At the r2SCAN+rVV10 level, the 6-cation-layer rutile (P42/mnm) GeO₂(101) slab in vacuum (2×1 cell, with 1 × (O replaced by 2 F) on each face per 46 Å² cell) (remark: not checked against measurements) shows a surface relaxation of the metal-layer spacing d_1,2 compared with the bulk crystal (first layer outermost, mean of both surfaces) of -0.1 %, a surface relaxation of the metal-layer spacing d_2,3 compared with the bulk crystal (first layer outermost, mean of both surfaces) of 0.1 % and a surface relaxation of the metal-layer spacing d_3,4 compared with the bulk crystal (first layer outermost, mean of both surfaces) of 0.0 %.
At the r2SCAN on HSE06 geometries level, the Al–Sr complex (Al_La–Sr_La) in hexagonal La₂O₃ (charge 0, spin 1/2, about C1 symmetry, nucleus: Al with 4 O at 1.79 to 1.81 Å, part of the defect, 3.36 Å from the atom with the most spin) (remark: a lower, rearranged state exists; the isotropic part lacks core polarization) shows an isotropic hyperfine parameter a for ²⁷Al of -5.74 MHz and an axial part b of the aluminum-27 hyperfine interaction (A∥ = A_iso + 2b) of 0.49 MHz.